{"formula": "tetragonal IrNb8", "sg": "I4/mmm, #139", "xc": "MACE-MPA-0 (machine-learned potential)", "volume [Å³ per atom]": 18}
{"formula": "trigonal HfScN", "sg": "P3m1, #156", "case": "(11-20)-oriented surface, 8.0 Å film", "xc": "rMS-RPBEl", "remark": "doubtful: it includes the strain energy of another functional's geometry", "γ_surf [J/m²]": 1.8}